Calculated properties

reactant complex of the gas-phase reaction Ru(cyclo[CHCHCHCHN])(EtCp) + C6H5OH → Ru(OC6H5)(cyclo[CHCHCHCHN]) + EtCpH, singlet; second reactant: a molecular model of a phenolic hydroxyl; surface modeled: an oxidised carbon mask, or a resist; EtCpH: 1-ethylcyclopentadiene; PW6B95-D3(BJ)//ωB97X-D3(BJ) (remark: not checked against measurements); 298 K enthalpy referenced to the isolated reactants -50.4 kJ/mol
prereaction complex for gas-phase formation of Ru(NH2)3F2 and HF from Ru(NH2)2F3 and NH3 by protonolysis, doublet state; PW6B95-D3(BJ)//ωB97X-D3(BJ) (remark: not checked against measurements); 298 K enthalpy referenced to the isolated reactants -54.8 kJ/mol
reactant complex of the gas-phase abstraction Ru(C2H5)Cp(CO)2 + F → Ru(CH3CH)Cp(CO)2 + HF, doublet state; PBE0-D3(BJ)//ωB97X-D3(BJ) (remark: not checked against measurements); 298 K enthalpy referenced to the isolated reactants -155.4 kJ/mol
the product complex of the gas-phase ligand exchange AlH2F + SiH4 → AlH3 + SiH3F, singlet; PBE0-D3(BJ)//ωB97X-D3(BJ) (remark: not checked against measurements); 298 K enthalpy referenced to the isolated reactants 24.7 kJ/mol
the reactant complex of the gas-phase abstraction InF3 + GeH3 → InF2 + GeH3F, doublet; r2SCAN-D4//ωB97X-D3(BJ) (remark: not checked against measurements); 298 K enthalpy referenced to the isolated reactants -58.9 kJ/mol
the reactant complex of the gas-phase ligand exchange Cu(iPr-amd) + SiH(CH3)3 → CuH + Si(CH3)3(N(C(CH3)(NCH(CH3)2))(CH(CH3)2)), singlet; iPr-amd: N,N'-diisopropylacetamidinate; PBE0-D3(BJ)//ωB97X-D3(BJ) (remark: not checked against measurements); 298 K enthalpy referenced to the isolated reactants -108.3 kJ/mol
pre-reaction complex of the gas-phase ligand exchange SiH3F + BH3 → SiH4 + BH2F, singlet spin state; r2SCAN-D4//ωB97X-D3(BJ) (remark: not checked against measurements); 298 K enthalpy referenced to the isolated reactants -81.3 kJ/mol
pre-reactive complex for the oxidative addition reaction CuI + CH3OH → CuH(CH3O)I in the gas phase, singlet spin state; PBE0-D3(BJ)//ωB97X-D3(BJ) (remark: not checked against measurements); 298 K enthalpy referenced to the isolated reactants -103.6 kJ/mol